Calculated properties

[RPBE//rev-vdW-DF2] the reaction SiCl2F* → SiCl2* + F* on Co/Si-terminated CoSi2(110) (remark: not checked against measurements): reaction energy for separately adsorbed reactants and products = 0.23 eV
[rev-vdW-DF2] CH₃OH* → CH₃* + OH* on D0₂₃ ZrAl₃(110) (Al-terminated) (remark: not checked against measurements): reaction energy for separately adsorbed reactants and products = -1.79 eV
[optB88-vdW//rev-vdW-DF2] the reaction Al(hfac)I* → AlI* + hfac* on Al/Cu-terminated η2-CuAl(001) (axes b < c < a), hfac: hexafluoroacetylacetonate (remark: this method puts whole depositions too far uphill): reaction energy for separately adsorbed reactants and products = 0.83 eV
[RPBE//r2SCAN+rVV10] mono-F-terminated Ge(100)-(2×1) (one F bonded to each dimer atom), etch step (*Ge)2GeF2 + F(g) → (*Ge)GeF3 + *Ge• (F• breaking the Ge-Ge back bond; once the site has reacted with 1 F2), 1.28 nm² cell (remark: not checked against measurements; its electronic state is in doubt): reaction energy referenced to the separated reactants = -2.88 eV
[r2SCAN+rVV10] hydroxylated rutile SnO₂(110) with 4.7 terminal OH and 4.7 μ-OH per nm², reaction O-H* + InMe3 → O-InMe2* + CH4 (first ligand exchange), 1.29 nm² cell (remark: not checked against measurements; other bonds change too; sensitive to the slab's thickness): reaction energy with both reactants and products at infinite separation = -2.23 eV, reaction energy from separated reactants to adsorbed products, before desorption = -2.41 eV, desorption energy of the gaseous product = 0.18 eV
[r2SCAN+rVV10//rev-vdW-DF2] reaction Ir(MeCp)(cod)* → Ir(cyclo[CCH2CH2CHCHCH2CH2CH])(MeCp)* + H* on Ir(111) precovered with 5.0 O per nm², 1.61 nm² cell, cod: 1,5-cyclooctadiene (remark: this method puts whole depositions too far uphill; an adsorbate's ring lies on the surface, and has nearly left its metal): reaction energy for separately adsorbed reactants and products = -2.17 eV
[optB88-vdW//rev-vdW-DF2] the reaction CH2CHCHC* → CHCHCHC* + H* on Al/Ru-terminated RuAl(110) (remark: not checked against measurements): reaction energy for separately adsorbed reactants and products = -0.33 eV
[rev-vdW-DF2//r2SCAN+rVV10] otherwise H-covered AlN(0001), reaction B(C2H5)3(g) + NH2* → NH(B(C2H5)2)* + C2H6(g) (exchange with a surface group; the two bonds swap partners) at a surface Al atom, H on three top atoms in four, a neighbouring Al bears H, 1.00 nm² cell (remark: not checked against measurements; the surface rearranged as it relaxed): E_rxn (non-interacting reactants to non-interacting products) = -1.33 eV, reaction energy from isolated reactants to adsorbed products (before desorption) = -1.52 eV, desorption energy of the gas-phase product = 0.19 eV
[r2SCAN+rVV10//rev-vdW-DF2] reaction Al(acac)* → Al* + acac* on Al-terminated Ni2Al3(10-11), acac: acetylacetonate (remark: this method puts whole depositions too far uphill): reaction energy for separately adsorbed reactants and products = -0.50 eV
[rev-vdW-DF2] reaction Pt(CO)* → Pt* + CO* on Si-terminated PtSi(011) (axes b < a < c) precovered with 5.1 Cl per nm², 1.58 nm² cell (remark: this method puts whole depositions too far uphill; the surface itself rearranges): reaction energy for separately adsorbed reactants and products = 1.37 eV
[RPBE//r2SCAN+rVV10] a-Si₃N₄ with 4.3 NH₂/nm² and 4.3 NH/nm², etch step (*N)SiF3 + HF(g) + HF(g) → *NH + HF(g) + SiF4(g) (HF breaking the last Si-N back bond, with a second HF as the proton's relay; once the site has reacted with 2 HF; the site also has a dative bond to *NH2), at the Si that starts bonded to F at 1.61, F at 1.61, F at 1.63, N at 1.73 and N at 2.15 Å, whose 1.73 Å bond breaks, 1.16 nm² cell (remark: not checked against measurements; its edge-sharing tetrahedra may be unusually reactive; one patch of a glass that a learned potential made; one site of one small amorphous model; the surface is metastable, as it has a lower form): E_rxn (non-interacting products minus non-interacting reactants) = -1.09 eV
[rev-vdW-DF2] AlH(CH₃)₂* → AlH(CH₃)* + CH₃* step on a mixed Al/Ni-terminated NiAl(110) slab carrying 7.5 co-adsorbed CH₃ per nm² beforehand, 0.94 nm² cell (remark: this method puts whole depositions too far uphill; the layer rearranges into a lower form than its reference; an adsorbed state may be short-lived): reaction energy for separately adsorbed reactants and products = -0.36 eV
[rev-vdW-DF2 on r2SCAN+rVV10 geometries] hydrogenated amorphous SiC with 42 atomic percent hydrogen (simulated as Si₄₀C₄₄H₆₀), reaction Si-C + CH3OH → Si-OCH3 + H-C of one molecule with one Si-C bond, at one 1.86 Å bond picked as typical, with the attacked Si bonded to 1 H and 3 C, and the leaving C to 4 Si at angles of 95°, 104° and 109° to the bond (remark: the same calculation in r2SCAN+rVV10 missed its lab check on reaction energies; the glass is a bond-switching model): product-state energy with the free molecule plus empty glass as the zero of energy (negative = more stable) = 1.31 eV
[rev-vdW-DF2] the reaction SiBr2I2* → SiBr2I* + I* on Mo/Si-terminated tetragonal MoSi2(110) (remark: not checked against measurements): reaction energy for separately adsorbed reactants and products = -0.70 eV
[r2SCAN+rVV10] amorphous Na2Si2O5, reaction Na-O + H2 → Na-H + H-O of one molecule with one Na-O bond, at one 2.23 Å bond picked as typical, with the attacked Na bonded to 5 O, and the leaving O to 1 Si and 3 Na at angles of 97°, 97° and 134° to the bond (remark: this method missed its lab check on reaction energies; a learned potential made the glass; other bonds change too; the search is unsure in glasses with a metal; the attacked bond doesn't fully break): product-state energy with the free molecule plus empty glass as the zero of energy (negative = more stable) = 1.62 eV
[r2SCAN+rVV10] BPSG with an atomic ratio B:P:Si = 3:2:14 (modeled as Si₂₈B₆P₄O₇₅), reaction P=O + HCl → P(Cl)-OH of one molecule with one P=O bond, at one 1.46 Å bond picked as typical, with the attacked P bonded to 4 O, and the double bond's O to 1 P (remark: this method missed its lab check on reaction energies; the glass is a bond-switching model; the molecule splits at another bond first): product-state energy with the free molecule plus empty glass as the zero of energy (negative = more stable) = 0.80 eV